Relaxed structures from a DFT study of interstitial Li at the In core of the 90° Shockley partial in InP (F-43m)

They can include metastable forms and reference structures, such as a clean host or a free molecule. Learned potentials proposed many of the starting structures, and made any amorphous part.

The defect in the dipole's cell (In288LiP288, net moment 1 μB), relaxed in r2SCAN:
577
Lattice="20.4103 -20.5032 0.021 22.9027 20.5032 -0.0398 0 0 16.707" pbc="T T T"
In 23.61 -16.655 0.014
P 16.279 -14.094 0.012
In 18.699 -13.242 0.011
P 11.416 -10.661 0.024
P 18.675 -10.679 0.007
In 21.091 -9.825 0.004
P 21.138 -7.265 0.004
P 28.3 -7.268 -0.001
In 16.351 -6.399 0.002
In 23.548 -6.4 0
In 30.7 -6.433 0.018
P 30.774 -3.872 0.002
P 37.686 -3.926 -0.004
P 16.483 -3.844 -0.003
P 23.693 -3.84 -0.005
In 3.949 -2.973 0.013
In 18.936 -2.983 -0.003
In 11.324 -2.82 0.022
P 19.363 -0.451 -0.007
In 1.108 0.43 0.012
In 8.18 0.422 0.047
P 36.875 2.935 -0.004
P 22.073 2.99 -0.012
In 39.286 3.847 -0.023
In 17.381 3.904 -0.004
In 24.492 3.863 -0.015
P 17.442 6.445 0.003
P 24.599 6.42 -0.008
P 31.882 6.361 0.035
In 34.304 7.247 -0.008
In 19.833 7.284 -0.006
In 27.02 7.261 -0.002
P 12.647 9.793 -0.017
P 19.84 9.834 0.001
P 27.049 9.825 -0.007
In 15.041 10.63 0.027
In 22.234 10.693 -0.011
In 29.466 10.673 0.01
P 22.18 13.249 -0.016
P 29.421 13.241 -0.013
In 17.386 14.032 -0.007
In 24.581 14.104 -0.021
P 24.449 16.659 -0.034
In 19.63 17.496 -0.029
In 8.921 -6.401 0.062
P 3.535 -0.438 0.074
In 31.872 3.774 0.102
P 15.003 13.175 0.079
In 14.545 0.602 0.205
In 33.174 -3.072 0.263
P 33.925 -0.617 0.877
In 12.062 0.628 1.484
P 36 -0.617 1.767
In 12.675 -6.302 2.037
P 12.78 -3.72 1.97
P 30.04 -0.495 1.996
In 25.386 0.444 1.991
P 11.426 3.06 2.021
In 6.753 3.902 2.037
In 13.793 3.954 2.049
In 9.065 7.285 2.031
P 17.62 -17.508 2.096
In 20.029 -16.65 2.1
P 19.911 -14.095 2.096
P 27.082 -14.057 2.068
In 15.028 -13.274 2.102
In 22.317 -13.242 2.094
P 15.038 -10.69 2.099
P 22.285 -10.685 2.09
P 29.448 -10.679 2.076
In 31.859 -9.896 2.086
In 10.212 -9.775 2.122
In 17.466 -9.829 2.098
In 24.685 -9.822 2.089
P 31.844 -7.361 2.088
P 17.522 -7.26 2.104
P 24.72 -7.267 2.086
P 10.236 -7.183 2.116
In 19.95 -6.405 2.095
In 27.121 -6.421 2.083
P 27.224 -3.864 2.073
P 5.225 -3.818 2.102
P 20.098 -3.845 2.097
In 36.513 -3.126 2.101
In 22.525 -2.967 2.079
In 29.622 -3.035 2.086
In 15.309 -2.914 2.072
P 15.911 -0.431 2.121
P 22.943 -0.427 2.059
In 4.78 0.436 2.138
In 18.287 0.432 2.11
In 40.844 0.444 2.051
P 4.391 2.98 2.075
P 18.51 2.986 2.083
P 25.71 2.992 2.061
In 35.541 3.712 2.084
In 28.167 3.819 2.068
In 20.904 3.857 2.083
P 35.506 6.318 2.068
P 21.006 6.413 2.084
P 28.243 6.39 2.079
P 13.842 6.483 2.081
In 30.676 7.234 2.129
In 16.248 7.268 2.092
In 23.406 7.28 2.083
P 16.245 9.811 2.111
P 23.435 9.839 2.081
P 30.703 9.82 2.096
In 18.634 10.666 2.09
In 25.844 10.695 2.082
P 18.581 13.217 2.09
P 25.806 13.258 2.072
In 20.965 14.087 2.075
In 28.215 14.125 2.086
P 20.833 16.641 2.059
In 23.217 17.512 2.053
P 22.842 20.058 2.052
In 34.225 -6.532 2.213
In 7.637 -2.905 2.158
P 33.033 2.878 2.238
P 7.239 -0.372 2.259
P 34.164 -3.999 2.383
In 32.359 0.397 2.636
P 12.323 -0.41 3.863
In 28.831 0.423 4.035
In 37.099 0.42 3.994
In 11.647 -2.869 4.113
P 26.442 -0.439 4.129
P 39.582 -0.439 4.077
P 14.925 2.978 4.121
P 7.874 3.106 4.145
In 39.283 3.834 4.139
In 10.263 3.948 4.122
P 10.256 6.486 4.122
P 24.439 16.649 4.142
In 19.636 17.527 4.138
P 21.226 -17.519 4.186
In 23.624 -16.659 4.188
P 16.276 -14.106 4.184
P 23.506 -14.106 4.182
In 18.695 -13.25 4.183
In 25.9 -13.249 4.175
P 11.422 -10.683 4.197
P 18.678 -10.688 4.18
P 25.853 -10.699 4.175
In 28.25 -9.87 4.169
In 13.834 -9.772 4.176
In 21.092 -9.833 4.178
P 21.141 -7.274 4.177
P 28.248 -7.33 4.172
P 13.863 -7.183 4.155
In 30.661 -6.588 4.181
In 16.316 -6.366 4.186
In 23.547 -6.403 4.172
In 9.023 -6.237 4.2
P 30.64 -4.068 4.158
P 37.701 -3.901 4.202
P 16.44 -3.803 4.199
P 23.686 -3.847 4.165
P 9.07 -3.63 4.198
In 3.936 -2.986 4.185
In 18.909 -2.963 4.183
In 26.092 -2.985 4.159
P 3.539 -0.446 4.179
P 19.363 -0.433 4.237
In 1.131 0.433 4.158
In 14.722 0.408 4.199
In 21.794 0.438 4.177
P 29.358 2.946 4.179
P 22.089 2.989 4.165
P 36.85 2.969 4.155
In 17.315 3.835 4.163
In 24.509 3.856 4.153
P 17.409 6.392 4.179
P 24.616 6.419 4.163
P 31.878 6.35 4.237
In 34.308 7.228 4.164
In 12.654 7.293 4.169
In 19.804 7.252 4.171
In 27.036 7.277 4.164
P 12.64 9.83 4.172
P 19.826 9.807 4.174
P 27.078 9.849 4.163
In 15.049 10.618 4.207
In 22.22 10.678 4.169
In 29.498 10.729 4.175
P 22.17 13.235 4.163
P 29.507 13.314 4.159
In 17.388 14.049 4.185
In 24.568 14.094 4.158
In 31.856 3.765 4.322
P 15.023 13.154 4.256
In 8.364 0.592 4.391
In 32.93 -3.117 4.462
P 32.248 -0.636 5.106
In 10.848 0.598 5.658
P 30.17 -0.635 5.948
P 36.126 -0.494 6.143
In 29.582 -3.127 6.233
In 40.827 0.431 6.162
In 25.359 0.459 6.246
P 11.433 3.043 6.181
In 20.894 3.842 6.248
In 13.824 3.864 6.224
In 28.134 3.852 6.241
P 13.835 6.417 6.239
In 9.065 7.281 6.223
In 23.404 7.266 6.249
P 25.798 13.241 6.242
In 20.965 14.095 6.248
In 28.208 14.104 6.237
P 20.835 16.652 6.229
In 23.22 17.524 6.229
P 22.86 20.073 6.206
P 17.6 -17.519 6.27
In 20.015 -16.663 6.273
P 19.901 -14.104 6.274
P 27.081 -14.066 6.276
In 22.309 -13.252 6.271
In 15.069 -13.228 6.271
P 15.053 -10.658 6.258
P 22.277 -10.693 6.269
P 29.449 -10.678 6.26
In 31.853 -9.874 6.286
In 10.214 -9.773 6.28
In 17.48 -9.818 6.266
In 24.676 -9.83 6.26
P 17.532 -7.257 6.258
P 24.706 -7.277 6.263
P 31.843 -7.337 6.294
P 10.233 -7.181 6.274
In 27.109 -6.45 6.263
In 19.957 -6.405 6.263
In 12.672 -6.299 6.266
P 20.11 -3.85 6.257
P 27.187 -3.898 6.259
P 5.2 -3.846 6.263
P 12.747 -3.715 6.28
In 22.534 -2.976 6.258
In 36.5 -3.038 6.272
In 7.605 -2.915 6.264
In 15.255 -2.906 6.305
P 6.99 -0.431 6.319
P 22.952 -0.438 6.262
In 4.62 0.428 6.301
In 18.127 0.436 6.31
P 4.38 2.984 6.262
P 18.486 2.979 6.255
P 25.692 3.004 6.252
In 35.633 3.836 6.28
In 6.753 3.889 6.26
P 21 6.402 6.257
P 28.233 6.414 6.259
P 35.555 6.401 6.255
In 16.231 7.249 6.268
In 30.665 7.261 6.302
P 16.24 9.795 6.293
P 23.431 9.826 6.254
P 30.7 9.839 6.267
In 18.632 10.651 6.263
In 25.841 10.68 6.25
P 18.588 13.201 6.263
In 34.235 -6.523 6.359
P 15.664 -0.373 6.42
P 33.215 2.936 6.418
P 34.184 -3.984 6.466
In 33.823 0.448 6.814
P 10.572 -0.432 8.032
In 29.124 0.429 8.18
In 37.35 0.395 8.188
In 25.893 -13.201 8.348
In 28.275 -9.819 8.346
P 13.897 -7.232 8.327
In 16.339 -6.397 8.35
P 37.687 -3.926 8.349
P 16.492 -3.844 8.344
In 26.101 -2.96 8.342
In 11.27 -2.894 8.258
P 19.367 -0.451 8.345
P 39.744 -0.452 8.291
P 26.633 -0.434 8.262
In 21.771 0.442 8.33
P 7.933 2.984 8.326
P 22.074 2.99 8.342
P 29.392 2.973 8.307
P 15.005 3.111 8.335
In 39.286 3.847 8.33
In 10.292 3.9 8.279
In 17.381 3.904 8.348
In 24.492 3.863 8.339
P 10.254 6.444 8.302
P 24.599 6.42 8.345
In 34.305 7.242 8.345
In 12.656 7.253 8.325
In 19.833 7.284 8.347
P 12.647 9.792 8.337
P 27.05 9.825 8.345
In 22.233 10.693 8.342
P 22.178 13.249 8.337
P 29.435 13.245 8.333
In 17.386 14.032 8.346
In 24.578 14.104 8.328
P 24.453 16.66 8.317
In 19.631 17.496 8.323
P 21.217 -17.521 8.364
In 23.612 -16.657 8.366
P 16.278 -14.094 8.364
P 23.51 -14.099 8.36
In 18.698 -13.242 8.364
P 11.419 -10.673 8.37
P 18.675 -10.679 8.359
P 25.871 -10.654 8.35
In 13.843 -9.805 8.352
In 21.09 -9.825 8.357
P 21.138 -7.265 8.356
P 28.3 -7.268 8.353
In 8.941 -6.37 8.352
In 23.548 -6.4 8.353
In 30.7 -6.433 8.371
P 30.774 -3.872 8.356
P 8.854 -3.813 8.366
P 23.693 -3.84 8.35
In 3.956 -2.976 8.356
In 18.939 -2.984 8.35
P 3.538 -0.44 8.426
In 1.112 0.429 8.365
In 8.184 0.413 8.389
P 36.874 2.935 8.35
P 17.442 6.446 8.356
P 31.882 6.357 8.387
In 27.02 7.261 8.35
P 19.839 9.834 8.354
In 15.041 10.629 8.38
In 29.467 10.68 8.355
P 15.003 13.175 8.432
In 14.553 0.601 8.548
In 31.872 3.772 8.455
In 33.174 -3.072 8.617
P 33.924 -0.617 9.231
In 12.061 0.61 9.803
P 36 -0.617 10.122
P 12.768 -3.721 10.266
In 25.386 0.443 10.345
P 17.62 -17.509 10.449
P 19.911 -14.095 10.449
P 27.082 -14.059 10.422
In 22.317 -13.242 10.446
P 15.038 -10.69 10.445
P 22.285 -10.685 10.443
P 29.448 -10.679 10.43
In 31.859 -9.896 10.439
In 17.466 -9.828 10.45
In 24.685 -9.822 10.442
P 31.844 -7.361 10.441
P 24.72 -7.267 10.439
P 10.24 -7.191 10.425
In 19.949 -6.405 10.446
In 27.12 -6.421 10.437
In 12.678 -6.298 10.378
P 27.224 -3.864 10.427
In 22.524 -2.967 10.434
In 29.621 -3.035 10.44
In 15.298 -2.921 10.405
P 30.04 -0.495 10.351
P 22.942 -0.428 10.414
In 40.845 0.444 10.404
P 4.392 2.978 10.428
P 11.426 3.044 10.369
P 18.509 2.985 10.436
P 25.709 2.991 10.415
In 35.541 3.712 10.439
In 28.167 3.818 10.421
In 6.753 3.9 10.386
In 13.788 3.948 10.399
In 20.903 3.855 10.435
P 35.506 6.318 10.424
P 21.004 6.412 10.437
P 28.242 6.389 10.432
P 13.841 6.479 10.434
In 9.064 7.284 10.384
In 16.246 7.266 10.444
In 23.405 7.278 10.435
P 23.433 9.838 10.434
P 30.702 9.817 10.443
In 18.633 10.665 10.444
In 25.841 10.693 10.43
P 18.581 13.216 10.444
P 25.8 13.255 10.422
In 20.965 14.087 10.428
In 28.208 14.122 10.414
P 20.833 16.641 10.412
In 23.216 17.512 10.402
P 22.843 20.057 10.404
In 20.029 -16.65 10.453
In 15.028 -13.274 10.454
In 10.211 -9.782 10.458
P 17.522 -7.26 10.451
P 5.212 -3.821 10.462
P 20.097 -3.845 10.453
In 36.514 -3.126 10.455
In 7.62 -2.906 10.464
P 15.911 -0.437 10.47
In 4.782 0.435 10.489
In 18.286 0.43 10.46
In 30.676 7.231 10.478
P 16.244 9.809 10.464
In 34.225 -6.532 10.566
P 7.243 -0.374 10.613
P 33.033 2.878 10.592
P 34.165 -3.999 10.737
In 32.358 0.397 10.989
P 12.325 -0.391 12.206
In 37.1 0.42 12.347
In 11.691 -2.846 12.404
P 39.583 -0.439 12.43
In 28.831 0.423 12.389
P 21.225 -17.519 12.539
In 23.623 -16.658 12.539
P 16.276 -14.106 12.536
P 23.505 -14.106 12.535
In 18.696 -13.25 12.536
In 25.9 -13.25 12.527
P 11.42 -10.674 12.545
P 18.678 -10.688 12.533
P 25.853 -10.699 12.528
In 28.25 -9.87 12.522
In 13.841 -9.783 12.525
In 21.092 -9.833 12.531
P 21.141 -7.274 12.529
P 28.248 -7.33 12.526
P 13.875 -7.193 12.49
In 30.661 -6.588 12.535
In 16.328 -6.369 12.535
In 23.547 -6.403 12.525
In 8.983 -6.296 12.47
P 30.64 -4.068 12.511
P 16.427 -3.805 12.543
P 23.686 -3.848 12.52
P 9.065 -3.642 12.546
In 3.921 -2.984 12.534
In 18.903 -2.963 12.535
In 26.092 -2.985 12.514
P 3.537 -0.444 12.531
P 26.442 -0.439 12.484
In 1.128 0.434 12.51
In 14.729 0.413 12.544
In 21.791 0.437 12.531
P 29.358 2.947 12.533
P 14.925 2.98 12.473
P 22.087 2.988 12.518
P 36.85 2.969 12.51
P 7.876 3.108 12.496
In 17.316 3.836 12.515
In 39.283 3.834 12.492
In 10.267 3.945 12.469
In 24.507 3.853 12.507
P 17.409 6.392 12.532
P 24.614 6.417 12.516
P 10.257 6.484 12.474
In 34.307 7.231 12.518
In 12.654 7.292 12.522
In 19.804 7.252 12.524
In 27.033 7.272 12.516
P 12.64 9.829 12.525
P 19.825 9.807 12.528
P 27.071 9.844 12.515
In 22.219 10.677 12.522
In 29.49 10.713 12.519
P 22.169 13.234 12.516
P 29.477 13.299 12.502
In 17.389 14.049 12.538
In 24.568 14.092 12.509
P 24.429 16.647 12.497
In 19.636 17.527 12.491
P 37.701 -3.902 12.555
P 19.358 -0.433 12.591
P 31.877 6.352 12.59
In 15.05 10.618 12.56
P 15.023 13.154 12.609
In 8.366 0.597 12.736
In 31.856 3.766 12.676
In 32.93 -3.117 12.816
P 32.248 -0.636 13.46
In 10.846 0.6 14.009
P 30.17 -0.635 14.301
P 36.126 -0.494 14.496
In 40.826 0.431 14.515
P 11.433 3.043 14.534
P 17.6 -17.518 14.623
In 20.015 -16.662 14.626
P 19.901 -14.104 14.627
P 27.082 -14.066 14.629
In 22.309 -13.252 14.624
In 15.071 -13.231 14.625
P 15.055 -10.659 14.612
P 22.277 -10.693 14.623
P 29.449 -10.679 14.613
In 31.853 -9.874 14.639
In 10.214 -9.786 14.634
In 17.483 -9.819 14.62
In 24.676 -9.83 14.614
P 17.534 -7.258 14.612
P 24.706 -7.277 14.616
P 31.843 -7.337 14.647
P 10.226 -7.154 14.621
In 27.109 -6.45 14.617
In 19.96 -6.405 14.616
In 12.734 -6.345 14.618
Li 10.21 -4.55 14.609
P 20.105 -3.85 14.61
P 27.188 -3.898 14.613
P 5.178 -3.849 14.618
P 12.707 -3.723 14.643
In 29.583 -3.127 14.586
In 22.531 -2.976 14.611
In 36.5 -3.038 14.625
In 7.551 -2.885 14.613
P 22.95 -0.438 14.615
In 25.358 0.459 14.6
P 4.379 2.988 14.615
P 18.483 2.978 14.609
P 25.692 3.004 14.606
In 20.892 3.841 14.602
In 35.633 3.838 14.633
In 6.753 3.889 14.612
In 13.825 3.863 14.578
In 28.135 3.853 14.595
P 13.835 6.416 14.592
P 20.999 6.401 14.61
P 28.234 6.417 14.613
P 35.555 6.405 14.609
In 16.231 7.248 14.622
In 9.065 7.28 14.575
In 23.403 7.265 14.603
P 16.24 9.795 14.646
P 23.43 9.826 14.607
P 30.696 9.846 14.62
In 18.632 10.651 14.617
In 25.84 10.678 14.604
P 18.589 13.201 14.617
P 25.797 13.24 14.596
In 20.966 14.095 14.602
In 28.205 14.102 14.593
P 20.832 16.652 14.584
In 23.216 17.524 14.585
P 22.859 20.073 14.559
In 34.235 -6.523 14.712
In 15.271 -2.904 14.656
P 6.989 -0.406 14.674
In 4.609 0.434 14.656
In 18.122 0.434 14.665
In 30.666 7.262 14.656
P 34.185 -3.984 14.819
P 15.65 -0.369 14.775
P 33.215 2.937 14.772
In 33.824 0.448 15.168
P 10.579 -0.403 16.4
In 29.125 0.43 16.533
In 37.35 0.395 16.541
P 39.745 -0.452 16.645
P 26.634 -0.433 16.615
In 10.294 3.903 16.633
P 21.216 -17.52 16.717
P 23.509 -14.097 16.713
In 25.893 -13.201 16.702
P 25.871 -10.654 16.704
In 13.85 -9.816 16.71
In 28.276 -9.82 16.699
P 13.908 -7.24 16.7
P 8.878 -3.811 16.703
In 26.101 -2.96 16.694
In 21.769 0.442 16.683
P 7.933 2.99 16.681
P 29.393 2.975 16.661
P 15.004 3.111 16.691
P 10.254 6.446 16.656
In 12.657 7.254 16.679
